Calculated properties

Compound; Case; Functional; E_HOMO − E_vac of the slab after the reaction step with any gaseous product removed [eV]; Lowest unoccupied orbital energy of the slab on the vacuum scale after the step, once any gaseous product has left [eV]; Change in slab dipole per cell along the outward normal from before to after the step, once any volatile product has left [e Å]
α-cristobalite SiO2(101) surface with 4.9 single silanol groups/nm²; "reaction Si-O-H* + Sn(NMe2)4 → Si-O-Sn(NMe2)3* + HNMe2 (next cycle's ligand exchange; following O-H* + SiCl4 → O-SiCl3* + HCl and then O-SiCl3* + H2O → O-SiCl2(OH)* + HCl and then O-SiCl2(OH)* + H2O → O-SiCl(OH)2* + HCl and then O-SiCl(OH)2* + H2O → O-Si(OH)3* + HCl; the grafted Si is bonded to one O of the surface), 1.63 nm² cell"; r2SCAN+rVV10; -5.27; -1.69; 0.61